Computed values

Bi11Co2O20 (P1) by r²SCAN+U -> Pugh ratio (K/G) 1.54, longitudinal sound velocity 3.15 km/s, transverse acoustic velocity 1.86 km/s, average sound velocity 2.06 km/s, Debye temperature 243 K, theoretical minimum κ$_L$ 0.60 W/m-K